First-principles data

| compound | system | functional | remark | molecular adsorption energy (negative if bound) [eV] |
|---|---|---|---|---|
| amorphous Al2O3 with 7.2 OH per 100 Å² of surface | MoCl5 adsorbed on a full inhibitor layer of ethanol (bound by EtOH + OH* → C2H5O* + H2O; 5.4 per nm²), in-plane cell area 1.11 nm² | HSE06-D3(BJ)//r2SCAN+rVV10 | not checked against measurements; one patch of a glass that a learned potential made; the slab has a lower form | -0.99 |
| pristine TiN(100) | tetrakis(dimethylamido)hafnium adsorbed on a full inhibitor layer of bis(dimethylamino)dimethylsilane (bound by SiMe2(NMe2)2 → SiC4H12N* + C2H6N*; 1.1 per nm²), less one molecule per cell,, in-plane cell area 1.78 nm² | rev-vdW-DF2//r2SCAN+rVV10 | not checked against measurements | -2.55 |
| Ru (0001), bare | tricarbonyl(trimethylenemethane)ruthenium adsorbed on a full inhibitor layer of CF3COOH (bound by CF3COOH → C2O2F3* + ½ H2; 6.3 per nm²), in-plane cell area 1.57 nm² | optB88-vdW//r2SCAN+rVV10 | not checked against measurements | -0.45 |
| amorphous SiO2 with 4.1 OH per nm² | TaCl5 adsorbed on a full inhibitor layer of (dimethylamino)trimethylsilane (bound by SiMe3(NMe2) + H* → SiC3H9* + C2H7N; 2.8 per nm²), 1.45 nm² cell | rev-vdW-DF2//r2SCAN+rVV10 | not checked against measurements; one patch of a glass that a learned potential made; the slab has a lower form | -0.48 |
| monoclinic ZrO2(-111), hydroxylated (4.5 bridging OH per nm²) | MoO2Cl2 adsorbed, in-plane cell area 1.33 nm² | rev-vdW-DF2//r2SCAN+rVV10 | not checked against measurements; includes a rearrangement of the surface | -2.22 |
| Cu (110), bare | butanethiol adsorbed, in-plane cell area 1.08 nm² | optB88-vdW//r2SCAN+rVV10 | not checked against measurements | -1.10 |
| amorphous Si3N4 with 4.3×10¹⁴ cm⁻² NH2 and 4.3×10¹⁴ cm⁻² NH | MoO2Cl2 adsorbed on a full inhibitor layer of dichlorodimethylsilane (bound by SiMe2Cl2 + H* → SiC2H6Cl* + HCl; 2.6 per nm²), less one molecule per cell,, in-plane cell area 1.16 nm² | optB88-vdW//r2SCAN+rVV10 | not checked against measurements; one patch of a glass that a learned potential made; the slab has a lower form | -1.26 |
| amorphous Ta2O5 with 4.7 OH per 100 Å² of surface | tetrakis(dimethylamido)hafnium adsorbed on a full inhibitor layer of aniline (bound by aniline + OH* → C6H6N* + H2O; 3.9 per nm²), in-plane cell area 1.27 nm² | rev-vdW-DF2//r2SCAN+rVV10 | not checked against measurements; one patch of a glass that a learned potential made; the slab has a lower form | -0.66 |
| bare Ge(100), with buckled dimers (p(2×2)) | B2H6 adsorbed, 1.28 nm² cell | r2SCAN+rVV10 | - | -0.38 |
| Mo (110), bare | bis(tert-butylimido)bis(dimethylamido)molybdenum adsorbed on a full inhibitor layer of trimethoxy(propyl)silane (bound by Si(nPr)(OMe)3 → SiC5H13O2* + CH2O* + ½ H2; 2.0 per nm²), less one molecule per cell,, in-plane cell area 1.54 nm² | r2SCAN+rVV10 | not checked against measurements; it binds more strongly between the inhibitors | -1.23 |
| amorphous HfO2 with 6.7 OH per 100 Å² of surface | dimethylbis(methylcyclopentadienyl)hafnium adsorbed on a full inhibitor layer of aniline (bound by aniline + OH* → C6H6N* + H2O; 4.2 per nm²), in-plane cell area 1.19 nm² | rev-vdW-DF2//r2SCAN+rVV10 | not checked against measurements; crowded by its periodic images; one patch of a glass that a learned potential made | -0.64 |
| W (110), bare | MoCl5 adsorbed on a full inhibitor layer of acetic acid (bound by AcOH → C2H3O2* + ½ H2; 7.4 per nm²), less one molecule per cell,, in-plane cell area 1.48 nm² | optB88-vdW//r2SCAN+rVV10 | not checked against measurements; the adsorbed precursor is ionized, so this holds only at about one per cell | -1.88 |
| Mo native oxide, modeled as a-MoO3 with 4.1 OH/nm² | MoO2Cl2 adsorbed on a full inhibitor layer of butanethiol (bound by BuSH + OH* → C4H9S* + H2O; 4.1 per nm²), less one molecule per cell,, in-plane cell area 1.46 nm² | rev-vdW-DF2//r2SCAN+rVV10 | not checked against measurements; one patch of a glass that a learned potential made | -0.82 |
| amorphous Si2N2O with 1.7 NH2, 3.4 OH and 3.4 NH per nm² | GeH4 adsorbed, 1.18 nm² cell | ωB97M-V//r2SCAN+rVV10 | not checked against measurements; one patch of a glass that a learned potential made; the slab has a lower form | -0.33 |
| Cu2O(100) with 5.6 bridging OH/nm² (model of native copper oxide) | HfCl4 adsorbed, in-plane cell area 1.43 nm² | HSE06-D3(BJ)//r2SCAN+rVV10 | not checked against measurements | -1.92 |